V (space group No. 229), interstitial fluorine diffusion, at the highest saddle for diffusion in three dimensions, F next to 4 V
functional: r²SCAN
remark: run without spin, though r2SCAN would give the crystal moments
lower vibrational energy ħω of F perpendicular to the migration path (host atoms fixed): 64 meV
ħω of F (stiffer of two modes perpendicular to the path, fixed host): 64 meV